Computed values

Compound; Space group; System; Functional; Result
IrPTe; P21/c; -; GGA-PBEsol; mean electron mass 0.78 electron masses
RbLiZnO2; C2/m; (110)-oriented surface, 12.7 Å thick layer; HSE03; ionization potential 3.95 eV
BaCdSeSO8; P1; -; r²SCAN; "density 4.790 g/cm³; mean distance to the nearest neighbour 1.744 Å; mean distance from S to its 4 nearest neighbours 1.480 Å; mean distance from Se to its 4 nearest neighbours 1.655 Å"
BaMg2Ag2Ga2; R-3m; (10-11) surface, 3.9 Å film; PET-MAD-S 1.6 (machine-learned potential); surface energy 0.93 J/m²